First-principles data

Mg$_{2}$SbTe$_{2}$ [P6$_{3}$/mmc, #194] / PBE+D3(BJ) / V/N: 27 Å3/atom
HfNbO6Pb2 [P4/mmm, tetragonal] / SevenNet-l3i5 (machine-learned potential) / V/N: 14 Å3/atom
Fe$_{3}$Co$_{2}$Pt [P4/mmm, #123] / MACE-MPA-0 (machine-learned potential) / C$_{44}$: 126.4 GPa / polycrystalline Poisson's ratio ν (Hill average): 0.356 / longitudinal sound speed in the polycrystalline material: 5.079 km s⁻¹ / S-wave velocity of the polycrystalline material: 2.399 km s⁻¹ / elastic Debye temperature θ$_{D}$: 345.9 K
Heusler MnFe$_{2}$Si / GGA-PBEsol / density of electronic states g(E) within roughly 0.2 eV on either side of the Fermi level: 1.003 states/eV per atom / ⟨v$_{F}$⟩: 1.307 10⁵ m/s / spin polarization near the Fermi level: 98.06 % / maximum local spin moment: 2.431 μB
Bi$_{5}$SbTe$_{9}$, free-standing 2D crystal, +1% equibiaxial in-plane strain / r2SCAN+rVV10 / CBM effective mass: 0.10 m₀
SnSiC$_{2}$ [P3m1, #156], P3m1 ordered phase, 38% dissimilar pairs / GGA-PBEsol / formation energy per atom: 0.4 eV per atom
In$_{2}$AlAsSb$_{2}$ [Imm2, #44], (001) in-plane biaxial strain of -4.5% / SevenNet-0 (machine-learned potential) / V/N: 30 Å3/atom
In$_{3}$GaN$_{4}$ [P3m1, #156], -0.8% uniaxial deformation along [0001] / GFN1-xTB (tight binding) / V/N: 16 Å3/atom
Mn3AgZn4 [Cmmm], on the lattice of Mn3CuZn4 / LDA / density of electronic states g(E) within roughly 0.2 eV on either side of the Fermi level: 0.711 states/eV per atom / spin polarization near the Fermi level: -35.56 % / maximum local spin moment: 2.506 μB
NbMoO$_{4}$ [Cmmm, #65] / GGA-PBE / electronic density of states at the Fermi level N(E$_{F}$): 0.571 states/eV per atom
AlTaW$_{2}$Mo$_{4}$ [R$\bar{3}$m, #166] / PET-OMat-S (machine-learned potential) / lowest ω$_{opt}$(Γ) (< 0 if imaginary): 109.2 1/cm
Mo$_{2}$SSe$_{3}$, free-standing 2D crystal / r²SCAN (remark: doubtful) / electron affinity χ: 3.8 eV
AsTaF8 [Cmmm], at 1.5 GPa / optB88-vdW (remark: doubtful: the result may have an error that comes from the set-up or the analysis) / CBM effective mass: 1.68 m₀
GeSi$_{2}$N$_{4}$ [P2$_{1}$/m, #11] / PET-OMat-S (machine-learned potential) / V/N: 11 Å3/atom
wurtzite aluminum nitride [P6$_{3}$mc, #186], (11$\bar{2}$0) in-plane biaxial strain of +2.4% / PET-OMat-S (machine-learned potential) / E(ε) − E(0): 15.01 meV per atom / mean biaxial stress (tension positive): 9.333 GPa
Mg$_{2}$GeSnN$_{4}$ [Pc, #7], (001) in-plane biaxial strain of +1% / GGA-PBE / lattice parameter a: 5.439 Å / b: 6.892 Å / cell parameter along the c axis: 5.704 Å / volumetric mass density: 4.597 g/cm^3 / average nearest-neighbour interatomic distance: 1.992 Å / minimum first-shell coordination distance d$_{min}$ of N: 1.890 Å